Computed values

At the HSE06 level, the (010) surface of C26H36Cd2N2S6 (space group P-1) (ending in 2 H over H, from the bulk band edges) shows a valence band maximum below the vacuum level of 4.70 eV.